DFT results

Within r2SCAN+rVV10, C<sub>16</sub>H<sub>14</sub>IN<sub>5</sub> in P2<sub>1</sub>, #4 is found to have a theoretical band gap of 3.71 eV.
C<sub>8</sub>H<sub>12</sub>I<sub>2</sub>N<sub>4</sub>Se<sub>2</sub> in P-1, #2 was studied in HSE06, where its theoretical band gap equals 2.95 eV.
BaRuN<sub>3</sub> in Cmcm, #63 was studied in HSE06, where its theoretical band gap equals 0.00 eV.
RbNi(CN)2Cl in I4/mmm, No. 139 was studied in HSE06, where its theoretical band gap equals 3.92 eV.
CuGe4Te5 in I4/mmm was studied in r2SCAN+rVV10, where its theoretical band gap equals 0.00 eV.
Within HSE06, Na<sub>3</sub>Li<sub>3</sub>Ti<sub>2</sub>F<sub>12</sub> in P-1, #2 is found to have a theoretical band gap of 3.34 eV.
BaPd<sub>3</sub> in R-3m, #166 was studied in r²SCAN, where its theoretical band gap equals 0.00 eV.
Within HSE06, NbO(PO4) in Pna21 is found to have a theoretical band gap of 3.89 eV.
Within GW (G0W0@r2SCAN), cesium tetrachloropalladate(II) in P4/mmm, #123 is found to have a theoretical band gap of 4.62 eV.
Within HSE06, LiCd<sub>2</sub>InS<sub>4</sub> in Cm, #8 is found to have a theoretical band gap of 2.34 eV.
Within HSE06, potassium hexafluorophosphate in Fm-3m, #225 is found to have a theoretical band gap of 9.52 eV.
YPuS<sub>3</sub> in Pnma, #62 was studied in HSE06, where its theoretical band gap equals 1.11 eV.
Ho<sub>5</sub>Ni<sub>2</sub>Bi in I4/mcm, #140 was studied in r²SCAN (remark: 4f levels left out), where its theoretical band gap equals 0.00 eV.
Within HSE06, Sr4PbPt4O11 in P-1 is found to have a theoretical band gap of 1.80 eV.
Within r2SCAN+rVV10, CeAgH<sub>2</sub>Br<sub>8</sub> in P-1, #2 is found to have a theoretical band gap of 0.37 eV.
Within r²SCAN, Sc<sub>3</sub>MnFe<sub>8</sub> in R3m, #160 is found to have a theoretical band gap of 0.00 eV.
Within HSE06, Pt2In14Ga3O8F15 in R-3 is found to have a theoretical band gap of 3.07 eV.
CuZn<sub>4</sub>Ga in I4/mcm, #140 was studied in r²SCAN, where its theoretical band gap equals 0.00 eV.
TlCu2TaS4 in Ama2 was studied in HSE06, where its theoretical band gap equals 2.75 eV.
Within HSE06, Mn<sub>3</sub>FeSe<sub>6</sub> in R3, #146 is found to have a theoretical band gap of 0.00 eV.
RbCoSeCl<sub>6</sub> in P1, #1 was studied in r2SCAN+U+rVV10, where its theoretical band gap equals 0.84 eV.
Within r2SCAN+rVV10, Hf<sub>2</sub>TaSe<sub>6</sub> in C2/m, #12 is found to have a theoretical band gap of 0.00 eV.
NaSrNb<sub>2</sub>O<sub>6</sub>F in I-4m2, #119 was studied in r²SCAN, where its theoretical band gap equals 2.38 eV.
Within HSE06, Cs<sub>2</sub>AgLuF<sub>6</sub> in Fm-3m, #225 is found to have a theoretical band gap of 5.28 eV.